DFT results

When an O atom (bonded to 3 In and 1 Zn; 3.26 Å from the defect) at an O vacancy holding one H (charge +1; as H on metal; the missing O was bonded to 4 In; nearest metals In at 2.1 Å, In at 2.2 Å, In at 2.6 Å, In at 3.0 Å and In at 3.5 Å) in non-crystalline In-Zn oxide of metal composition In:Zn = 2:1 is calculated with r2SCAN (remark: not checked against measurements; a learned potential made the glass; without the cell's charged background, about 0.2 eV higher per unit of positive charge; with the core hole its sign may differ), the initial-state O 1s binding-energy shift (relative to its element's mean in the defect-free film) is 0.03 eV and the initial-state O 1s binding-energy shift (relative to the same atom without the defect) is -0.05 eV. When an intermediate complex in the ligand exchange TaF₅ + AlH₃ → TaHF₄ + AlH₂F in the gas phase (singlet state, old and new bonds both present) is calculated with r2SCAN-D4//ωB97X-D3(BJ) (remark: not checked against measurements), the enthalpy at 298 K relative to the separated reactants is -131.1 kJ/mol. When vacancy-compensated Ti-doped zinc-blende Al₀.₆₇Sc₀.₃₃N (Ti on 6.25% and vacancies on 2.08% of cation sites) (fully relaxed Al₂₈Sc₁₆Ti₃N₄₈ supercell, one special quasi-random structure) is calculated with r2SCAN+rVV10, the mean Bader charge of Al is 2.48 e, the mean Bader charge of Sc is 1.87 e, the mean Bader charge of Ti is 2.00 e and the mean Bader charge of N is -2.19 e. When a free pair of neutral silver and iodine atoms (lowest electronic state identified) is calculated with scalar-relativistic r2SCAN, the highest occupied orbital energy (0.8 Å apart) is -2.29 eV, the highest occupied orbital energy (0.9 Å apart) is -2.06 eV, the highest occupied orbital energy (1 Å apart) is -4.25 eV, the highest occupied orbital energy (1.1 Å apart) is -5.60 eV, the highest occupied orbital energy (1.2 Å apart) is -6.27 eV and the highest occupied orbital energy (1.3 Å apart) is -6.71 eV. We ran HSE06 on an O vacancy near an interface of the Hf₀.₅Zr₀.₅O₂/SiO₂/Si(001) stack (0.1 Å into the amorphous Hf0.5Zr0.5O2 from interface 3, the second interface of SiO2 with Hf0.5Zr0.5O2, at a site bonded to 1 Si + 1 Zr) (remark: one site in one model; a metastable level; a lower structure may be missing; this method missed its lab check; includes rebonding) and found that its mass-weighted displacement ΔQ between the charge states (+2/+1) is 15.8 amu^½ Å. We ran scalar-relativistic CCSD(T) on an isolated pair of neutral Nb and Ag atoms (lowest electronic state found, spin-unrestricted) (remark: unlike r2SCAN's) and found that its net number of unpaired spins (0.5 Å apart) is 4. When NiCp2 adsorbed on Ir(111), with a quarter layer of O in fcc hollows (2×2) (molecularly adsorbed at 0.98 per nm²) is calculated with rev-vdW-DF2 (remark: partly dissociated, with a bond stretched by over 18%), the shortest bond from adsorbate Ni to surface O is 1.88 Å. We ran r2SCAN-D4//ωB97X-D3(BJ) on the gas-phase dissociative electron attachment e⁻ + BMe2(OEt) → BMe2 + OEt⁻ (remark: not checked against measurements) and found that its thermochemical threshold energy at 0 K is 3.95 eV. We ran r2SCAN + T-matrix and Boltzmann transport on arsenic substituting for hafnium in baddeleyite-type hafnium oxide (1E20 defects/cm3, charge -1 each, free-carrier scattering off, lattice constants a < b < c) (remark: this method missed its lab check on dopants that give free carriers; the defect's scattering is probably a little low; the host's anharmonic force constants fit less well than usual) and found that its lattice thermal conductivity at 300 K (along a) is 11.8 W/(m K), its lattice thermal conductivity at 300 K (along b) is 13.1 W/(m K) and its lattice thermal conductivity at 300 K (perpendicular to a and b) is 10.1 W/(m K). When dicarbonyl(cyclopentadienyl)cobalt adsorbed on amorphous Al2O3 with 7.2 OH per nm² (1.11 nm² cell) is calculated with transition-state theory on optB88-vdW//r2SCAN+rVV10 (remark: not checked against measurements; includes a surface proton's move; one patch of a glass that a learned potential made; the slab has a lower form), the Arrhenius activation energy of molecular desorption (250 °C) is 0.84 eV, the log10 of the rate constant of molecular desorption in s⁻¹ (150 °C) is 8.0, the log10 of the rate constant of molecular desorption in s⁻¹ (250 °C) is 9.9, the log10 of the rate constant of molecular desorption in s⁻¹ (350 °C) is 11.2 and the log10 of the rate constant of molecular desorption in s⁻¹ (450 °C) is 12.1. We ran r2SCAN on CaCu5 in P6/mmm and found that its lattice constant a is 5.0483 Å and its lattice constant c is 4.0021 Å. In the lab, it shows a = 5.09 Å (hP6). When hydridodimethylaluminium adsorbed on methylated amorphous SiO₂ as a model for SiOCH, with 2.8 Si–CH₃ nm⁻² and 1.4 OH nm⁻² (lateral cell area 1.45 nm², under 10 Pa of gas) is calculated with transition-state theory on rev-vdW-DF2//r2SCAN+rVV10 (remark: not checked against measurements; one patch of a glass that a learned potential made; the slab may have a lower form), the log10 of the equilibrium fractional coverage by the intact molecule, ignoring reactions (250 °C) is -4.6. When S trapped at a vacancy in Mo in Im-3m (S next to 13 Mo, including the vacancy's formation, S taken from H2S with release of H2) is calculated with r2SCAN+rVV10 on rescaled r2SCAN geometries (remark: not checked against measurements), the solution energy (without zero-point energy) is 1.41 eV and the solution energy (with zero-point energy from r2SCAN) is 1.30 eV. When the gas-phase reaction RhCp(CO)(PEt3) → RhCp(CO) + PEt3 is calculated with r2SCAN-D4//PBE0-D3(BJ) (remark: not checked against measurements; the program warned about an electronic state; a ground state's spin is unsure), the bond dissociation enthalpy at 298 K is 270.5 kJ/mol. When CHF₃ on unpassivated NiSi(010) in Pnma notation (short axis = b) (molecularly adsorbed at 0.89 per nm²) is calculated with r2SCAN+rVV10 (remark: the thin slab distorts; the surface is metastable, as it has a lower form), the shortest nonbonded distance from adsorbate F to surface Ni is 2.73 Å, the largest change in C-F bond length on adsorption is 0.012 Å and the largest change in C-H bond length on adsorption is 0.001 Å. When an O₂ molecule at an interstitial site in amorphous InGaZnO with an In:Ga:Zn ratio of 1:4:1 (site adjoining a void, optimized at q = 0 to O₂ of spin multiplicity 3, one O with a 2.44 Å bond to Zn, the other with no M–O bond) is calculated with HISS (remark: a learned potential made the glass; not checked against measurements, and a related check on crystals missed; one site in one model), the effective correlation energy U is -0.66 eV.